DFT results

Task: estimate the transition-state theory on rev-vdW-DF2 result for a single In adatom on bare TiN(111), ending in Ti (remark: the same calculation in r2SCAN+rVV10 missed its lab check on barriers; the search for paths was incomplete; the program warned about an electronic state; only a scale, as the barrier is under 3 kT).
Answer: site-to-site jump frequency per path along the easiest direction at 100 °C 8.7e+10 s⁻¹, site-to-site jump frequency per path along the easiest direction at 250 °C 2e+11 s⁻¹ and site-to-site jump frequency per path along the easiest direction at 400 °C 3.2e+11 s⁻¹

Task: estimate the r2SCAN+rVV10 result for an unsupported 6-cation-layer slab model of the rutile (P42/mnm) TiO2 (110) surface (2×1 lateral cell (38 Å²), no adsorbates, 1 substitutional Y at Ti sites and 1 H_i, dopants in the film centre) (remark: not checked against measurements).
Answer: solution energy (taking up bixbyite Y2O3 and H2O and giving off rutile TiO2) 0.763 eV per Y and vacuum-level step change abs(ΔE_vac(doped) − ΔE_vac(undoped)) 0.44 eV